DFT results

(001)-oriented MgNiTi3SnO10 surface (P-1, #2) | the study of adsorption in HSE06 (starting from r2SCAN's structures) | HSE06 adsorption energy of OH: 0.94 eV
Y2Ge2O7 (C2/m), (110) surface, slab: large | the study of adsorption in HSE06 (starting from r2SCAN's structures) | HSE06 adsorption energy of OH: 2.01 eV
(0001)-oriented NiTiTeO6 surface (P312, #149), slab: large | the study of adsorption in HSE06 (starting from r2SCAN's structures) | HSE06 adsorption energy of OH: 1.61 eV
(110)-oriented Bi3Al5O12 surface (Ia-3d, #230) | the study of adsorption in HSE06 (starting from r2SCAN's structures) | HSE06 adsorption energy of OH: 1.07 eV
(001)-oriented AlTaO4 surface (C2/m, #12), slab: large | the study of adsorption in HSE06 (starting from r2SCAN's structures) | HSE06 adsorption energy of OH: 1.86 eV
(100)-oriented trirutile-type MgTa2O6 surface, slab: large | the study of adsorption in HSE06 (starting from r2SCAN's structures) | HSE06 adsorption energy of OH: 1.66 eV
(10-14)-oriented rhombohedral NdAlO3 surface, slab: large | the study of adsorption in HSE06 (starting from r2SCAN's structures) | HSE06 adsorption energy of OH: 1.32 eV
(001)-oriented CsNb3O8 surface (P21/m, #11), slab: large | the study of adsorption in HSE06 (starting from r2SCAN's structures) | HSE06 adsorption energy of OH: 2.47 eV
(100)-oriented BiSb2O6 surface (C2/c, #15), slab: large | the study of adsorption in HSE06 (starting from r2SCAN's structures) | HSE06 adsorption energy of OH: 1.85 eV
NiCrO4 (Cmcm), (011) surface | the study of adsorption in HSE06 (starting from r2SCAN's structures) | HSE06 adsorption energy of OH: 1.88 eV
(0001)-oriented RbNb3Mo2O14 surface (R-3m, #166), slab: large | the study of adsorption in HSE06 (starting from r2SCAN's structures) | HSE06 adsorption energy of OH: 2.71 eV
(0001)-oriented Ba8Ni3Ta4O24 surface (R-3m, #166), slab: large | the study of adsorption in HSE06 (starting from r2SCAN's structures) | HSE06 adsorption energy of OH: 2.20 eV
(01-12)-oriented delafossite CuFeO2 surface (R-3m, #166) | the study of adsorption in HSE06 (starting from r2SCAN's structures) | HSE06 adsorption energy of OH: 1.14 eV
Mg12Zn7Al2 (P3), (0001) surface | the study of adsorption in HSE06 (starting from r2SCAN's structures) | HSE06 adsorption energy of OH: -1.47 eV | Ead of Cl using HSE06: -1.64 eV | HSE06-calculated ΔE_Cl* − ΔE_OH*: -0.17 eV
ZrPtGe (Pnma), (001) surface | the study of adsorption in HSE06 (starting from r2SCAN's structures) | HSE06 adsorption energy of OH: -1.11 eV
LiBiO3 (C2/m), (001) surface, slab: large | the study of adsorption in HSE06 (starting from r2SCAN's structures) | HSE06 adsorption energy of OH: 2.58 eV
(0001)-oriented LuAu3O6 surface (P3121, #152), slab: large | the study of adsorption in HSE06 (starting from r2SCAN's structures) | HSE06 adsorption energy of OH: 2.45 eV
(010)-oriented columbite-type NiV2O6 surface, slab: large | the study of adsorption in HSE06 (starting from r2SCAN's structures) | HSE06 adsorption energy of OH: 1.74 eV
(01-12)-oriented Fe2Cr3O12 surface (R-3, #148), slab: large | the study of adsorption in HSE06 (starting from r2SCAN's structures) | HSE06 adsorption energy of OH: 2.35 eV
Cr2Mo3O12 (Pbcn), (100) surface, slab: large | the study of adsorption in HSE06 (starting from r2SCAN's structures) | HSE06 adsorption energy of OH: 1.25 eV
(100)-oriented orthorhombic Fe2Mo3O12 surface, slab: large | the study of adsorption in HSE06 (starting from r2SCAN's structures) | HSE06 adsorption energy of OH: 2.71 eV
(10-1)-oriented La2SiO5 surface (P21/c, #14), slab: large | the study of adsorption in HSE06 (starting from r2SCAN's structures) | HSE06 adsorption energy of OH: 1.77 eV
(0001)-oriented Bi2Si3O9 surface (P63/m, #176), slab: large | the study of adsorption in HSE06 (starting from r2SCAN's structures) | HSE06 adsorption energy of OH: 2.61 eV
(10-14)-oriented calcite-type CrBO3 surface, slab: large | the study of adsorption in HSE06 (starting from r2SCAN's structures) | HSE06 adsorption energy of OH: 1.17 eV
(0001)-oriented KNb3Mo2O14 surface (R-3m, #166), slab: large | the study of adsorption in HSE06 (starting from r2SCAN's structures) | HSE06 adsorption energy of OH: 2.65 eV
GaRhO3 (C2/m), (100) surface, slab: large | the study of adsorption in HSE06 (starting from r2SCAN's structures) | HSE06 adsorption energy of OH: 0.58 eV
(100)-oriented MgZnInIrTeO8 surface (P21, #4), slab: large | the study of adsorption in HSE06 (starting from r2SCAN's structures) | HSE06 adsorption energy of OH: 1.30 eV
(100)-oriented Bi3SnTa3WO16 surface (P-1, #2), slab: large | the study of adsorption in HSE06 (starting from r2SCAN's structures) | HSE06 adsorption energy of OH: 1.55 eV
(100)-oriented wollastonite-type CaGeO3 surface, slab: large | the study of adsorption in HSE06 (starting from r2SCAN's structures) | HSE06 adsorption energy of OH: 2.16 eV
GaAlO3 (P21/c), (10-1) surface, slab: large | the study of adsorption in HSE06 (starting from r2SCAN's structures) | HSE06 adsorption energy of OH: 1.39 eV
(010)-oriented AgGaV2O7 surface (P21/c, #14), slab: large | the study of adsorption in HSE06 (starting from r2SCAN's structures) | HSE06 adsorption energy of OH: 1.96 eV
(80-1)-oriented Cu4Mg4NiO9 surface (C2/m, #12), slab: large | the study of adsorption in HSE06 (starting from r2SCAN's structures) | HSE06 adsorption energy of OH: 2.03 eV